dielectric-dependent r2SCAN hybrid on r2SCAN geometries predicts that O on C's site at the threading edge (a-type) dislocation in hexagonal SiC in P63mc (4H, Burgers vector b = 1/3⟨11-20⟩, dislocation line ∥ [0001], (1-100) glide plane, most stable core found, one defect every 10.1 Å along the dislocation) (remark: the same calculation in r2SCAN missed its lab check in Si; may not be converged with the cell's size; a better reconstructed core would probably bind less) has a dislocation binding energy with the Fermi level at the middle of the band gap, positive if attractive, defect charge +2 in the bulk and 0 at the dislocation core of 4.79 eV.
HSE06 on r2SCAN geometries gives interstitial Cu at the 90° Shockley partial in cubic Ge in Fd-3m (Burgers vector 1/6⟨112⟩, line along ⟨110⟩, glide plane (111), core structure: glide set, with the single-period reconstruction, one defect per 16.1 Å of line) (remark: the same calculation in r2SCAN missed its lab check in Si; the clean core has a lower form, which was corrected for; an electronic state is unsure) a dislocation binding energy with the Fermi level at the middle of the band gap, positive if attractive, defect charge +1 in the bulk and -1 at the dislocation core of 0.66 eV and a binding energy to the dislocation in charge state +1 (positive = attractive) of 0.49 eV.
dielectric-dependent r2SCAN hybrid on r2SCAN geometries predicts that interstitial Zr at the Frank partial of interstitial type in cubic Si in Fd-3m (Burgers vector 1/3⟨111⟩, line along ⟨110⟩, fault plane (111), core structure: 5/7 ring, with every atom fourfold, one defect per 15.4 Å of line) (remark: the same calculation in r2SCAN missed its lab check) has a dislocation binding energy with the Fermi level at the middle of the band gap, positive if attractive, defect charge +1 in the bulk and 0 at the dislocation core of 1.74 eV.
HSE06 on r2SCAN geometries predicts that Mn on In's site at the P core of the Lomer edge dislocation in cubic InP in F-43m (Burgers vector 1/2⟨110⟩, line along ⟨110⟩, glide plane (001), core structure: 5/7 ring, one defect per 16.7 Å of line) (remark: the same calculation in r2SCAN missed its lab check in Si; includes the potential of a charged line, which depends on the cell; the crystal between the cell's cores is strongly sheared) has a binding energy to the dislocation in charge state -1 (positive = attractive) of 0.52 eV.
DFT (r2SCAN) predicts that the As vacancy at the As core of the Lomer edge dislocation in cubic GaAs in F-43m (Burgers vector 1/2⟨110⟩, line along ⟨110⟩, glide plane (001), core structure: 5/7 ring, one defect per 16.0 Å of line) (remark: this method missed its lab check in Si; the crystal between the cell's cores is strongly sheared) has a binding energy to the dislocation in charge state 0 (positive = attractive) of 1.63 eV.
RPBE on PBEsol geometries predicts that Ta on W's site at the ⟨100⟩ edge dislocation in cubic W in Im-3m (⟨100⟩(011) slip system, dislocation line along ⟨011⟩, one defect every 8.9 Å along the dislocation) (remark: the same calculation in r2SCAN missed its lab check) has a defect–dislocation interaction energy, with attraction counted as positive of 0.32 eV.
dielectric-dependent r2SCAN hybrid on r2SCAN geometries predicts that Na on Al's site at the threading mixed (a+c) dislocation in hexagonal AlN in P63mc (b = (1/3)⟨11-23⟩, u = [0001], gliding on (1-100), lowest-energy core of those found, linear defect density 1/(10.0 Å)) (remark: the same calculation in r2SCAN missed its lab check in Si; may not be converged with the cell's size) has a binding energy to the dislocation in charge state -2 (positive = attractive) of 3.00 eV.
RPBE on PBEsol geometries gives interstitial S at the 1/2⟨111⟩ edge dislocation in Nb in Im-3m (Burgers vector 1/2⟨111⟩, line along ⟨112⟩, glide plane (110), one defect per 8.0 Å of line) (remark: the same calculation in r2SCAN missed its lab check in other metals) a defect–dislocation interaction energy, with attraction counted as positive of 1.19 eV.
dielectric-dependent r2SCAN hybrid on r2SCAN geometries predicts that the Ga vacancy at the Ga core of the Lomer edge dislocation in cubic GaP in F-43m (Burgers vector 1/2⟨110⟩, line along ⟨110⟩, glide plane (001), core structure: 5/7 ring, one defect per 15.4 Å of line) (remark: the same calculation in r2SCAN missed its lab check in Si; may be much too strong, as the cell's other dislocations add to the shear; includes the potential of a charged line, which depends on the cell; the crystal between the cell's cores is strongly sheared; a neighbour fills the vacancy at the core or in the bulk) has a dislocation binding energy with the Fermi level at the middle of the band gap, positive if attractive, defect charge -2 in the bulk and +1 at the dislocation core of 2.44 eV.
DFT (r2SCAN) predicts that Ge on Ga's site at the threading edge (a-type) dislocation in hexagonal GaN in P63mc (Burgers vector 1/3⟨11-20⟩, line along [0001], glide plane (1-100), core structure: 8 ring, one defect per 10.4 Å of line) (remark: this method missed its lab check in Si; the clean core has a lower form, which was corrected for) has a defect–dislocation interaction energy, attraction counted as positive, Fermi energy 0.5 eV above the valence band edge of 0.51 eV and a defect–dislocation interaction energy, attraction counted as positive, Fermi energy 2.03 eV above the valence band edge of 1.69 eV.
r2SCAN on PBEsol geometries gives interstitial F at the 1/2⟨111⟩ edge dislocation in cubic Ta in Im-3m (1/2⟨111⟩(110) slip system, dislocation line along ⟨112⟩, one defect every 8.0 Å along the dislocation) (remark: this method missed its lab check) a defect–dislocation interaction energy, with attraction counted as positive of 0.76 eV.
r2SCAN on PBEsol geometries predicts that Ir on Zr's site at the prismatic ⟨a⟩ edge dislocation in hexagonal Zr in P63/mmc (b = 1/3⟨11-20⟩, line direction [0001], slip plane (1-100), one defect per 10.2 Å of dislocation line) (remark: this method missed its lab check in other metals) has a defect–dislocation interaction energy, with attraction counted as positive of 1.51 eV.
DFT (r2SCAN) predicts that Zn on Al's site at the Al core of the 90° Shockley partial in AlAs in F-43m (Burgers vector 1/6⟨112⟩, line along ⟨110⟩, glide plane (111), core structure: glide set, with the double-period reconstruction, one defect per 16.1 Å of line) (remark: this method missed its lab check in Si) has a binding energy to the dislocation in charge state 0 (positive = attractive) of 0.88 eV.